Simulation summary

r2SCAN meta-GGA run on KLa2NbO6 (C2/m) finished: ⟨V_Bader⟩(K) = 18.3 Å3, ⟨V_Bader⟩(La) = 18.6 Å3, ⟨V_Bader⟩(Nb) = 10.5 Å3, ⟨V_Bader⟩(O) = 15.3 Å3
r2SCAN+U run on V2O3F (Imma) finished: modulus of rigidity (G) = 77.1 GPa, E-modulus = 198 GPa, Poisson ratio = 0.28, density = 4.45 g cm⁻³, incompressibility K = 121 GPa, universal anisotropy = 2.5 [experimental value: V2O3F (rutile, P42/mnm): density = 4.57 g/cm³ (X-ray density, X-ray cell)]
r2SCAN meta-GGA run on LaAg4Zn2 (I4/mmm) finished: ε2 at 0.5 eV excluding the intraband (Drude) term = 65, ε2 at 0.75 eV excluding the intraband (Drude) term = 41, ε2 at 1 eV excluding the intraband (Drude) term = 34, ε2 at 1.25 eV excluding the intraband (Drude) term = 28, ε2 at 1.5 eV excluding the intraband (Drude) term = 26, ε2 at 2 eV excluding the intraband (Drude) term = 22
r2SCAN+U run on CsFePaO5 (C2/c) finished: cesium 5p occupation number per atom = 5.9, occupied Cs 5p band center relative to the valence band maximum = -6.29 eV, iron 3d occupation number per atom = 5.7, occupied Fe 3d band center relative to the valence band maximum = -4.95 eV, protactinium 6d occupation number per atom = 1.6, occupied Pa 6d band center relative to the valence band maximum = -3.16 eV
r2SCAN meta-GGA run on PaPt6In (P4/mmm) finished: Fermi-level DOS including spin-orbit effects = 0.05 per eV per atom
r2SCAN+rVV10 run on Ca2As (Fm-3m) finished: Ca 3d partial density of states at the Fermi level per eV per Ca atom = 0.45, As 4s partial density of states at the Fermi level per eV per As atom = 0.023, As 4p partial density of states at the Fermi level per eV per As atom = 0.056
r2SCAN+U run on LaUPu2O8 (Pmmm) finished: absolute value of the spin moment μS at the U site (SOC included) = 0.80 μ_B, absolute value of the spin moment μS at the Pu site (SOC included) = 3.45 μ_B
r2SCAN meta-GGA run on Rb2AuGaH6 (Cm) finished: non-SOC r2SCAN band gap = 4.25 eV